Simulation summary

Compound, Case, Method, Remark, Result
"hydroxylated α-cristobalite SiO₂(101) (single silanols, 4.9 OH/nm²)", "reaction O-H* + GeCl4 + NH3 → O-GeCl3* + NH3·HCl (first ligand exchange), in-plane supercell area of 1.63 nm²", transition-state theory on HSE06-D3(BJ)//r2SCAN+rVV10 with a ωB97M-V cluster correction, r2SCAN+rVV10 missed its lab check on barriers; the products lie above the transition state, "log10 surface reaction rate constant (s⁻¹, from the adsorbed state, 100 °C) 8.9; log10 surface reaction rate constant (s⁻¹, from the adsorbed state, 200 °C) 9.3; log10 surface reaction rate constant (s⁻¹, from the adsorbed state, 300 °C) 9.6; log10 surface reaction rate constant (s⁻¹, from the adsorbed state, 400 °C) 9.7"
slab of Ge(110) whose top-layer atoms are each capped with one H, "etch step (*Ge)(*GeH)GeBr2 → the surface without it + GeBr2(g) (GeBr2 leaving; once the site has reacted with 1 HBr), simulation cell of 1.36 nm²", transition-state theory on RPBE//r2SCAN+rVV10, r2SCAN+rVV10 missed its lab check on barriers, base-10 logarithm of the rate constant k (s⁻¹) for crossing the activation barrier at 25 °C 10.5; base-10 logarithm of the rate constant k (s⁻¹) for crossing the activation barrier at 250 °C 12.1
(0001) surface of β-Si₃N₄ covered with NH₂ (6.0 nm⁻²) and NH (6.0 nm⁻²), "reaction N-SiH2(NH2)* + NH3 → N-SiH(NH2)2* + H2 (co-reactant's ligand exchange; following N-H* + SiH2(NEt2)2 → N-SiH2(NEt2)* + HNEt2 and then N-SiH2(NEt2)* + NH3 → N-SiH2(NH2)* + HNEt2; the grafted Si is bonded to one NH of the surface), in-plane supercell area of 1.50 nm²", transition-state theory on r2SCAN+rVV10, this method missed its lab check on barriers, "log10 surface reaction rate constant (s⁻¹, from the adsorbed state, 300 °C) -1.7; log10 surface reaction rate constant (s⁻¹, from the adsorbed state, 400 °C) 0.2"
otherwise H-covered diamond(001)-2×1, "reaction BH2* → BH* + H* (decomposition of an adsorbed fragment; the group's H moves to a surface C atom that is bonded to its site) at the two atoms of one dimer (C-BH2 and bare C), 1.01 nm² cell", transition-state theory on ωB97M-V//r2SCAN+rVV10, r2SCAN+rVV10 missed its lab check on barriers; the surface rearranged as it relaxed, "log₁₀ of the first-order rate constant for barrier crossing at 700 °C, in s⁻¹ 7.8; log₁₀ of the first-order rate constant for barrier crossing at 900 °C, in s⁻¹ 8.8; log₁₀ of the first-order rate constant for barrier crossing at 1100 °C, in s⁻¹ 9.4"
otherwise chlorine-terminated Si(001)-2×1 surface, "reaction GeH3SiH3(g) → GeH3* + SiH3* (dissociative adsorption) at the two atoms of one dimer (bare Si and bare Si), in-plane supercell area of 2.36 nm²", transition-state theory on rev-vdW-DF2//r2SCAN+rVV10, r2SCAN+rVV10 missed its lab check on barriers; a lower path may exist, "log10 surface reaction rate constant (s⁻¹, from the adsorbed state, 800 °C) 8.6; log10 surface reaction rate constant (s⁻¹, from the adsorbed state, 1000 °C) 9.3"
clean GaAs(111)A-2×2, "reaction PH2C(CH3)3(g) → PHC(CH3)3* + H* (dissociative adsorption; PHC(CH3)3 goes to the Ga atom and H to the As atom) at two bonded surface atoms (bare Ga and bare As), 1.66 nm² cell", transition-state theory on r2SCAN+rVV10, this method missed its lab check on barriers, log10 k_ads→TS (k in s⁻¹) at 400 °C 3.3; log10 k_ads→TS (k in s⁻¹) at 550 °C 5.1; log10 k_ads→TS (k in s⁻¹) at 700 °C 6.3
hydroxylated α-phase Al₂O₃(0001) at 15.3 bridging OH per nm², "reaction O-H* + B(OEt)3 → O-B(OEt)2* + EtOH (first ligand exchange), in-plane supercell area of 1.37 nm²", transition-state theory on rev-vdW-DF2//r2SCAN+rVV10, r2SCAN+rVV10 missed its lab check on barriers; the products lie above the transition state, "log10 surface reaction rate constant (s⁻¹, from the adsorbed state, 100 °C) 8.5; log10 surface reaction rate constant (s⁻¹, from the adsorbed state, 200 °C) 9.4; log10 surface reaction rate constant (s⁻¹, from the adsorbed state, 300 °C) 10.0; log10 surface reaction rate constant (s⁻¹, from the adsorbed state, 400 °C) 10.4"
(100) surface of Si₀.₅Ge₀.₅ in the 2×1 reconstruction with one H at each end of every dimer, "etch step (*Ge)(*Si)GeF2 + HF(g) + H2O(g) → (*Si)GeF3 + *GeH + H2O(g) (HF breaking the Ge-Ge back bond, with H2O as the proton's relay; once the site has reacted with 1 HF), the Ge atom with initial neighbours F 1.75 Å, F 1.77 Å, Si 2.39 Å, Ge 2.42 Å, cleaving its 2.42 Å bond, 1.22 nm² slab cell", transition-state theory on HSE06-D3(BJ)//r2SCAN+rVV10, r2SCAN+rVV10 missed its lab check on barriers; one random arrangement of the alloy, log10 of the elementary-step rate constant in s⁻¹ from the adsorbed state at T = 25 °C -18.4; log10 of the elementary-step rate constant in s⁻¹ from the adsorbed state at T = 250 °C -5.4; log10 of the elementary-step rate constant in s⁻¹ from the adsorbed state at T = 600 °C 1.4
otherwise bare GaP(110), "reaction C2H5* → H* + C2H4(g) (β-hydride elimination; the group's β H atom goes to a surface P atom that is bonded to its site) at two bonded surface atoms (Ga-C2H5 and bare P), A = 1.25 nm² per surface cell", transition-state theory on r2SCAN+rVV10, not checked against measurements, "log₁₀ of the first-order rate constant for barrier crossing at 400 °C, in s⁻¹ 5.2; log₁₀ of the first-order rate constant for barrier crossing at 550 °C, in s⁻¹ 6.6; log₁₀ of the first-order rate constant for barrier crossing at 700 °C, in s⁻¹ 7.5"
otherwise bare InAs(110), "reaction SH* → S* + H* (decomposition of an adsorbed fragment; the group's H moves to a surface As atom that is three or more bonds from its site, and its S atom bonds to a surface In atom that is two bonds from its site) at two bonded surface atoms (In-SH and As-H), A = 1.57 nm² per surface cell", transition-state theory on rev-vdW-DF2//r2SCAN+rVV10, r2SCAN+rVV10 missed its lab check on barriers, "log₁₀ of the first-order rate constant for barrier crossing at 400 °C, in s⁻¹ 5.4; log₁₀ of the first-order rate constant for barrier crossing at 550 °C, in s⁻¹ 6.5; log₁₀ of the first-order rate constant for barrier crossing at 700 °C, in s⁻¹ 7.2"
five-coordinate site of α-AlF₃(011̄2), "ligand transfer F* + B(CH3)3 → CH3* + BF(CH3)2, which hands CH3 to a top Al atom (originally bonded to 5 F), surface area of 1.92 nm² per cell", transition-state theory on ωB97M-V//r2SCAN+rVV10, r2SCAN+rVV10 missed its lab check on barriers; the products lie above the transition state, "log10 k_ads→TS (s⁻¹) at 150 °C, adsorbed state as reactant 4.4; log10 k_ads→TS (s⁻¹) at 250 °C, adsorbed state as reactant 5.9; log10 k_ads→TS (s⁻¹) at 350 °C, adsorbed state as reactant 7.0"
bare GaN(101̄0) with an in-plane strain of −1.5%, "reaction NH3(g) → NH2* + H* (dissociative adsorption; NH2 goes to the Ga atom and H to the N atom) at two bonded surface atoms (bare Ga and bare N), A = 1.28 nm² per surface cell", transition-state theory on r2SCAN+rVV10, this method missed its lab check on barriers, log10 k_ads→TS (k in s⁻¹) at 700 °C 9.2; log10 k_ads→TS (k in s⁻¹) at 900 °C 9.9; log10 k_ads→TS (k in s⁻¹) at 1100 °C 10.4